compound	symmetry	case	functional	remark	result
Fe7Ga3	C2/m	(110) face, 10.5 Å film	DFT (PBEsol)	doubtful	spin polarization ratio near the Fermi energy -41.92 %
Hf2PdAg3	P4mm	Cu substituting for Pd, 1 in 4	r2SCAN meta-GGA	-	spin polarization ratio near the Fermi energy 4.33 %; total spin moment per cell 1.193 μB; largest local magnetic moment (spin contribution) 0.248 μB
MnPt2Zn8	Immm	(001) face, 10.5 Å film	r2SCAN meta-GGA	not the ground state; doubtful	spin polarization ratio near the Fermi energy -26.00 %
CrGa2Sb2	Ibam	(010) face, 5.8 Å film	TASK	doubtful	spin polarization ratio near the Fermi energy 32.01 %
GdCu2Si2	I4/mmm	(100) face, 7.9 Å film	r2SCAN meta-GGA	-	spin polarization ratio near the Fermi energy 27.45 %; largest local magnetic moment (spin contribution) 6.941 μB
CoCuInBi	Pmc21	(010) face, 5.5 Å film	HSE06 hybrid DFT	doubtful	spin polarization ratio near the Fermi energy 20.94 %
FeCoAs4	P2/m	-	HSE06 hybrid DFT	-	spin polarization ratio near the Fermi energy 12.27 %; largest local magnetic moment (spin contribution) 0.870 μB
CmPd3	Pm-3m	neutral palladium substitutional on Cm, 32-atom cell	AM05	-	spin polarization ratio near the Fermi energy 0.91 %; total spin moment per cell 7.495 μB; largest local magnetic moment (spin contribution) 6.678 μB
CaVGe3	P63/mmc	(11-20) face, 9.2 Å film	r2SCAN meta-GGA	-	spin polarization ratio near the Fermi energy 7.26 %; largest local magnetic moment (spin contribution) 1.945 μB
Cu3Au-type PtNi3	-	arsenic substitutional on platinum, 1 in 8	DFT (PBEsol)	doubtful: the average over energy may be far from the value at the Fermi level itself, and can even change the other way	spin polarization ratio near the Fermi energy -44.14 %
L21 FeCo2Ge	-	-	r2SCAN meta-GGA	doubtful	spin polarization ratio near the Fermi energy 10.45 %
VAu8	I4/mmm	(110) surface, 6.2 Å film	DFT (PBEsol)	not the ground state; doubtful	spin polarization ratio near the Fermi energy 47.67 %
Sr3TiRuO7	I4mm	neutral strontium monovacancy (site 1 of 3), 48-atom cell	DFT (PBEsol)	doubtful: the cells may be in different spin or electronic states, so their differences needn't come from the stated change	spin polarization ratio near the Fermi energy 2.16 %; total spin moment per cell 0.211 μB
PuGe3	Pm-3m	(111) surface, 4.8 Å film	PBEsol+D3(BJ)	not the ground state	spin polarization ratio near the Fermi energy 75.39 %; largest local magnetic moment (spin contribution) 4.981 μB
GdRu4Sn6	I-42m	antimony substitutional on tin (site 1 of 2), 16.7% Sb	HSEsol	-	spin polarization ratio near the Fermi energy -8.10 %; total spin moment per cell 7 μB; largest local magnetic moment (spin contribution) 7.113 μB
MnAgAl2	P4/mmm	(110) surface, 3.9 Å film	MS-B86bl	-	spin polarization ratio near the Fermi energy -39.19 %; largest local magnetic moment (spin contribution) 3.633 μB